Calculated properties

| Crystal | Symmetry | Case | Method | Remark | Result | measured |
|---|---|---|---|---|---|---|
| Li₃Y₁₃O₁₀N₆ | #160 | - | r²SCAN | - | formation energy per atom -2.68 eV atom⁻¹ | - |
| ZnAlAsSe | #31 | - | r2SCAN+rVV10 | - | bulk modulus 71 GPa | - |
| Rb₄NaEr₂(SeO₃)F₉ | #160 | - | HSE | 4f levels left out | theoretical band gap Eg 6.67 eV | - |
| ordered CdSnSb₁.₅As₀.₅ | #5 | - | HSE06 with spin-orbit coupling where it matters, at 300 K | - | hole density-of-states effective mass (HSE06) 0.24 m0; density of states effective mass for electrons mde with the HSE06 hybrid functional 0.02 m0 | - |
| LaPt2O4 | I41/a | - | r²SCAN | - | formation energy per atom -1.78 eV atom⁻¹ | - |
| rock-salt lanthanum monotelluride | - | - | r2SCAN+rVV10 | - | ωp,mid/ωp,max (principal values) 1; solar absorptance of a flat surface 52 %; visible light transmittance of a film 10 nm thick 72 %; plasmonic quality factor −ε1/ε2 at 633 nm 0.00; reflectivity at 633 nm 28 %; reflectance contrast between polarisations at 633 nm 0 points | - |
| CsCdSb | #129 | - | r2SCAN+rVV10 | - | shear modulus of elasticity 10 GPa; Young's modulus 26 GPa | - |
| Pt₂IrO₆ | #136 | - | r²SCAN | - | atomic volume 10.8 A^3/atom | - |
| Rb₂BiTaO₆ | #225 | - | G0W0 with spin-orbit coupling | - | theoretical band gap Eg 2.22 eV | - |
| Ti₅ON₄ | #87 | - | r²SCAN | - | crystallographic density Dx 5.41 g/cm³; energy relative to the most stable decomposition products 15 meV per atom; crystal binding energy relative to isolated atoms 6.64 eV atom⁻¹; DOS at EF 0.37 per eV per atom | - |
| rhombohedral chromium sesquisulfide | - | temperature: 300 | Boltzmann equation in the hybrid HSE06 | without scattering by spins | orientation-averaged phonon thermal conductivity at 300 K calculated with the HSE06 hybrid functional 17.2 W/mK; κL along the lowest-κ direction at 300 K (HSE06, BTE) 13.48 W/mK; lattice thermal conductivity anisotropy ratio κ_max/κ_min at 300 K (BTE, HSE06) 1.41 | Cr2S3 (phase not stated): thermal conductivity 2.43 W/(m K) |
| arsenolamprite (arsenic) | - | - | r2SCAN+D4 | - | formation energy per atom 0.00 eV atom⁻¹ | As (yellow): formation enthalpy 14.6 kJ/mol (relative to grey arsenic) |
| Zr₂Se₃ | #148 | - | r2SCAN+rVV10 | - | total magnetic moment per atom 0.00 μ_B/atom | - |
| TaPt₂ | #71 | - | r²SCAN | - | bulk modulus 276 GPa | - |
| alpha-germanium telluride | #160 | temperature: 900, bands: hse06, carriers: electrons, doping: 19 | strained cells' levels (r2SCAN, without spin-orbit coupling) | - | electron deformation potential 2.5 eV | - |
| Zn₆Ga₂Sb₄Te₅ (100) surface | #4 | - | r2SCAN+rVV10 | - | surface energy σ 0.49 J/m² | - |